DFT results

elementary step CH3N(CH3)NH* → N(CH3)2* + NH* on TiN(100) with mixed N/Ti termination; harmonic transition-state theory on optB88-vdW//rev-vdW-DF2 (remark: the same calculation in rev-vdW-DF2 missed its lab check on barriers); 200 °C forward rate constant, log10(k/s⁻¹): 4.9; 300 °C forward rate constant, log10(k/s⁻¹): 6.4; 400 °C forward rate constant, log10(k/s⁻¹): 7.5; log10 of the site-normalized backward rate constant in s⁻¹ at unit coverages, 300 °C: -0.6
a-SiO2/ML-MoS2, Si atom (bonded to 4 O at 1.61 to 1.64 Å; 1.9 Å into the amorphous SiO2 from the interface) in a stack; r2SCAN ΔSCF on HSE06+D3(BJ) geometries (remark: atoms' shifts narrowly missed their lab check; one small model of the interface; the frozen core made Si's shifts 12% too large in test molecules); Si 2p BE shift (reference: mean peak position inside the amorphous SiO2 film): -0.38 eV
amorphous In-Ga-Zn oxide (In:Ga:Zn = 1:3:6), O atom (bonded to 1 In, 1 Ga and 1 Zn; 3.36 Å from the defect) at an O vacancy holding one H (charge -1; as H on metal; the missing O was bonded to 1 In, 2 Ga and 1 Zn; nearest metals Ga at 1.7 Å, Ga at 1.7 Å, Zn at 1.9 Å, In at 2.6 Å and Ga at 3.2 Å); HSE06 on r2SCAN geometries (remark: such values missed their lab check; a learned potential made the glass; metals trap two of the electrons, and in HSE06 such forms are almost never as stable as charge +1); ¹⁷O quadrupole coupling constant (C_Q): 5.49 MHz
alpha-Al2O3 (space group R-3c), interstitial Cu, charge +2, spin 1/2, about Ci symmetry, nucleus: Al with 6 O at 1.82 to 2.08 Å, 2.84 Å from the atom with the most spin, mean of 2 alike; HSE06 (remark: the isotropic part lacks core polarization); principal ²⁷Al hyperfine coupling of smallest magnitude: -0.56 MHz; ²⁷Al principal hyperfine constant Aii (middle in magnitude): -2.57 MHz; largest-magnitude principal value of the ²⁷Al hyperfine tensor: -2.73 MHz
the product complex of the gas-phase ligand exchange Ir(CH2CHCH2)(CO)3 + Si2H6 → IrH(CO)3 + CH2CHCH2SiH2SiH3, singlet; ωB97M-V//ωB97X-D3(BJ) (remark: not checked against measurements); enthalpy relative to the separated reactants at 298 K: -74.8 kJ/mol
wet-etch step in which aqueous F⁻ breaks the Si-C bond of the SiC or SiCO model cluster Si(OH)F2-CH2SiH3, 3 further explicit waters, etchant at 1 mol/L, associative path; ωB97M-V/C-PCM//B3LYP-D4 (remark: this method missed its lab check); Gibbs free energy of the reactant complex relative to the separated reactants at 25 °C: 11.3 kJ/mol; Gibbs energy of activation Δ‡G for TS1 measured from the isolated reactants (formation of the Si-F bond, 25 °C): 23.2 kJ/mol; Gibbs free energy of the intermediate (adduct) relative to the separated reactants at 25 °C: -3.3 kJ/mol; Gibbs energy of the second transition state relative to the separated reactants (Si-O forms, Si-C breaks and H transfer, 25 °C): 128.3 kJ/mol; Gibbs free energy of the product complex relative to the separated reactants at 25 °C: -96.2 kJ/mol
gaseous (tert-butylimido)tris(diethylamido)niobium (Nb(NtBu)(NEt2)3), Nb atom (bonded to 4 N), isolated molecule; RPBE ΔSCF on r2SCAN+rVV10 geometries (remark: its lab check passed, but lacked some of these elements; less sure for a transition metal in a compound); Nb 3d5/2 binding energy shift relative to Nb bonded to 5 Cl in gas-phase NbCl5: -4.78 eV
SrRuO3/t-BaTiO3 (P4mm)/SrRuO3 (001) junction with SrO-terminated electrodes at zero bias (short circuit), 21 cation planes thick, ending in TiO2, cubic perovskite SrRuO3 strained to fit the film, abrupt single-domain model; HSE06 band edges on the r2SCAN+rVV10 line-up (remark: this method missed its lab check); electron barrier height for polarization directed away from the interface: 1.57 eV; electron SBH at the interface on the head side of the polarization vector: 0.71 eV; hole barrier height for polarization directed away from the interface: 1.75 eV; p-type SBH (polarization into the interface): 2.61 eV
monoclinic HfO2 (space group P21/c), Pb on Hf's site, in its lowest form at each charge; DD-r2SCAN (remark: the supercell may bias an open shell's anisotropy; not checked against measurements); sensitivity of the defect formation energy to biaxial tensile strain in the (001) plane, charge state +1, electron chemical potential at the VBM: -69 meV/%; dE_f/dε (uniaxial stress ∥ [100], tensile ε > 0, q = +1, EF = E_VBM): -5 meV/%
tetragonal (P42/nmc) phase of HfO2 doped with Y on 6.25% of cation sites, with 1.56% of the O sites vacant for charge compensation, clamped to the polar phase's (111) plane at 0% biaxial strain, in its own lowest orientation, one quasi-random Hf30Y2O63 cell; r2SCAN+rVV10 (remark: the tetragonal cell is distorted, and is tetragonal only on average); average effective coordination number of Y: 7.6; average length of bonds to Y: 2.313 angstrom; average effective coordination number of Hf: 6.6; average length of bonds to Hf: 2.132 angstrom; average effective coordination number of O: 3.3; average length of bonds to O: 2.140 angstrom
Si2Ti (space group Fddd), vacancy-mediated Al diffusion, on Si's site, paired with a vacancy of Si, axes a < b < c; optB86b-vdW on r2SCAN geometries (remark: not checked against measurements); binding energy of the solute–vacancy pair (positive values mean binding): 0.05 eV
*CH3CH2CH → *CH3CH2C + *H over Ru(0001); rev-vdW-DF2; C-H separation at the saddle point for the dissociating bond: 1.44 angstrom; ν_imag of the transition state (magnitude, slab frozen): 477 1/cm; net adsorbate charge at the transition state from Bader analysis: -0.39 e; ΔZPE‡ (forward): -0.06 eV
α-cristobalite SiO2(101) with 4.9 F per nm², after adsorbing 2.5 HF per nm², 1.63 nm² cell; r2SCAN+rVV10 (remark: a rebuilt layer, which a real surface needn't reach); number of severed backbonds in the slab cell: 8
CH3F adsorbed on Si(111), with one H on each top Si atom, coverage 0.87 per nm², intact; rev-vdW-DF2//r2SCAN+rVV10 (remark: not checked against measurements); binding energy to the surface (negative if bound): -0.13 eV
Ge(100)-p(2×2) + 6.3 HF/nm², adsorbed on the bare buckled-dimer surface, 1.28 nm² cell; r2SCAN+rVV10 (remark: a rebuilt layer, which a real surface needn't reach); mean Bader charge before modification of surface Ge bonded to 1 H of the added atoms: 0.07 e; Q_Bader (mean, after modification) of surface Ge bonded to 1 added H: 0.35 e; average backbond length to Ge before the modification for surface Ge bound to 1 of the added H (intact backbonds only): 2.506 angstrom; final mean length of surviving Ge–Ge back bonds at surface Ge coordinated by 1 added H: 2.456 angstrom
gaseous Si2F6, name: hexafluorodisilane; PBE0-D3(BJ)//ωB97X-D3(BJ) (remark: not checked against measurements); E(neutral) − E(anion) at the anion's equilibrium geometry: 2.44 eV